First-principles data

Cu-decorated Σ13(510)/[001] STGB in bcc-Mo, solute coverage 1.32 atoms/nm²
functional: PBEsol
remark: the same calculation in r2SCAN missed its lab check
segregation energy from its most stable site in bulk Mo (negative if bound) (most stable site): -0.93 eV